Simulation summary

gaseous SbClBr2⁺, doublet, cation of: dibromochloroantimony by ωB97X-D3(BJ) => Sb–Cl distance 2.261 Å, center-to-ligand Sb-Br separation 2.543 Å, angle Br-Sb-Br 68 °, Br–Sb–Cl interatomic angle 98 °